We ran rev-vdW-DF2 on r2SCAN+rVV10 geometries on one Ru atom on an ideal, vacancy-free InSe ML membrane (freestanding) (remark: not checked against measurements; may not be converged; a trap on the path costs more to leave; this method shows no barrier at that structure) and found that its barrier to pass through the sheet from where it lands is -0.21 eV.
When FeB-type hafnium monosilicide (r2SCAN structure, axes b < c < a) is calculated with PBEsol + Boltzmann transport with a constant mean free path (remark: not checked against measurements), the transverse orbital magnetoresistance Δρ/ρ (averaged over three axes, with field times mean free path at 100 T nm) is 4.2 %, the transverse orbital magnetoresistance Δρ/ρ (averaged over three axes, with field times mean free path at 1000 T nm) is 130 %, the longitudinal orbital magnetoresistance Δρ/ρ (averaged over three axes, with field times mean free path at 100 T nm) is 1.8 % and the longitudinal orbital magnetoresistance Δρ/ρ (averaged over three axes, with field times mean free path at 1000 T nm) is 35 %.
When scission of SiFI2* into SiI2* and F* on the (011) face of PtSi terminated by Si (axes b < a < c) is calculated with harmonic transition-state theory on optB88-vdW//rev-vdW-DF2 (remark: the same calculation in rev-vdW-DF2 missed its lab check on barriers), the log10 of the forward rate constant in s⁻¹ (200 °C) is 5.9, the log10 of the forward rate constant in s⁻¹ (300 °C) is 7.0, the log10 of the forward rate constant in s⁻¹ (400 °C) is 7.8 and the log10 of the backward rate constant in s⁻¹ (300 °C, per site at unit coverages) is 3.4.
We ran RPBE//rev-vdW-DF2 on the reaction CCCCC* → CCC* + C2* on Co/Si-terminated CoSi(100) (remark: not checked against measurements) and found that its reaction energy (each species adsorbed separately) is 0.01 eV.
We ran PBEsol on Mo_4 on α-cristobalite SiO2(101) with 4.9 F/nm² (lowest form found, unreacted with the surface) (remark: the same calculation in r2SCAN+rVV10 missed its lab check; rests on an intact structure that is metastable against reacting with the surface; the program warned about an electronic state) and found that its energy to detach one atom as an isolated adatom is 5.34 eV.
When the gas-phase dissociative electron attachment e⁻ + ReOCl2 → ReOCl⁻ + Cl is calculated with PBE0-D3(BJ)//ωB97X-D3(BJ) (remark: not checked against measurements), the thermochemical threshold energy at 0 K is 2.34 eV.
We ran PBE0-D3(BJ) on the gas-phase reaction ZrCl3(NSi2H6) → ZrCl3 + NSi2H6 (NSi2H6: disilylamido) (remark: not checked against measurements) and found that its bond dissociation enthalpy at 298 K is 441.6 kJ/mol and its reaction entropy at 298 K and 1 bar is 190 J/(mol K).
We ran PBEsol on HSE06 geometries on Ta incorporated on the Hf sublattice (Ta_Hf) in monoclinic hafnium dioxide in P2_1/c (charge -1, spin 1, about C1 symmetry, nucleus: Hf with 7 O at 2.04 to 2.26 Å, 3.39 Å from the atom with the most spin) and found that its net spin on the atom (in its Voronoi cell) is 0.032 electrons.
When the gas-phase dissociative ionization e⁻ + ZrCl2(OiPr) → ZrCl(OiPr) + Cl⁺ + 2 e⁻ is calculated with B2GP-PLYP-D3(BJ)//ωB97X-D3(BJ) (remark: not checked against measurements; a ground state's spin is unsure), the thermochemical threshold energy at 0 K is 18.31 eV.
When an O atom (bonded to 1 In and 2 Ga at 1.86 to 2.13 Å) in amorphous In-Ga-Zn oxide (In:Ga:Zn = 3:2:1) (defect-free, quenched sample 2) is calculated with HSE06 on r2SCAN geometries (remark: such values missed their lab check; a learned potential made the glass), the quadrupole coupling C_Q of ¹⁷O is 6.51 MHz.
We ran r2SCAN on r2SCAN+rVV10 geometries on a surface O atom (bonded to 3 Ru, and to Sn of the adsorbate; level with the adsorbate-free surface's top heavy atom) beside reacted SnCl4 (split into Cl3Sn (on O and Ru) and Cl (on Ru)) on (0001) face of ruthenium with 25% of its hcp hollows filled by oxygen in a 2×2 superstructure (coverage 0.99 per nm²) (remark: other products may be lower) and found that its Bader charge of O (ground state) is -1.08 e and its Bader charge of O (with the core hole, counting its charge) is -0.75 e.
We ran r²SCAN on an H atom (neighbours Zn at 1.61 Å (which has 3 O), Zn at 1.73 Å (3 O); nearest O at 2.55 and 2.75 Å) at interstitial H (charge -1; as H on metal; nearest metals Zn at 1.6 Å, Zn at 1.7 Å, In at 2.6 Å, Ga at 2.9 Å and Zn at 3.2 Å) in amorphous InGaZnO_x (In/Ga/Zn molar ratio 2/1/1) (remark: such values missed their lab check, which had only other elements; a learned potential made the glass; usually not the lowest form at this charge; includes a lasting rearrangement of the glass) and found that its quadrupole coupling C_Q of ²H is 0.058 MHz and its field-gradient asymmetry η is 0.66.
When a free pair of neutral gallium and antimony atoms (lowest electronic state found, head-on collision, by centre-of-mass energy) is calculated with scalar-relativistic PBE0 (remark: not checked against measurements), the distance of closest approach (at 1000 eV) is 0.644 Å and the distance of closest approach (at 3000 eV) is 0.4607 Å.
When an O atom (bonded to 1 In and 2 Ga; 2.76 Å from the defect) at an O vacancy (charge 0; the missing O was bonded to 2 In, 1 Ga and 1 Zn; nearest metals Ga at 1.4 Å, Zn at 1.6 Å, In at 2.5 Å, In at 2.9 Å and Ga at 3.1 Å) in InGaZnO4 (amorphous, low density, 5.53 g/cm³) is calculated with HSE06 on r2SCAN geometries (remark: such values missed their lab check; a learned potential made the glass), the quadrupole coupling C_Q of ¹⁷O is 5.82 MHz.
We ran scalar-relativistic CCSD(T) on an isolated pair of neutral Ne and K atoms (lowest electronic state found, head-on collision, by centre-of-mass energy) (remark: not checked against measurements) and found that its distance of closest approach (at 1 eV) is 2.032 Å, its distance of closest approach (at 3 eV) is 1.759 Å, its distance of closest approach (at 10 eV) is 1.458 Å, its distance of closest approach (at 30 eV) is 1.154 Å, its distance of closest approach (at 100 eV) is 0.813 Å and its distance of closest approach (at 300 eV) is 0.593 Å.
We ran r2SCAN+rVV10 on a neutral Sb atom on Ge's site in (111) face of germanium capped with hydrogen atoms (1.25 nm² cell) and found that its mean length of the Sb atom's bonds to the host (in the top atomic layer) is 2.62 Å, its mean length of the Sb atom's bonds to the host (in the second atomic layer) is 2.62 Å, its mean length of the Sb atom's bonds to the host (in the third atomic layer) is 2.63 Å, its mean length of the Sb atom's bonds to the host (in the fourth atomic layer) is 2.63 Å, its mean length of the Sb atom's bonds to the host (in the eighth atomic layer) is 2.62 Å and its mean length of the Sb atom's bonds to the host (in the top atomic layer, without that site's H) is 2.64 Å.